Simulation summary

Compound, Symmetry, System, Functional, Result
SrLi2PtPb, I4mm, -, MACE-MPA-0 (machine-learned potential), bulk elastic modulus 34 GPa
LaNiSb2, "P4/nmm, #129", "biaxial ε∥ = -0.5%, (110) plane", SevenNet-0 (machine-learned potential), E(ε) − E(0) 0.385 meV atom⁻¹; half-trace of the in-plane stress tensor (compression negative) -0.502 GPa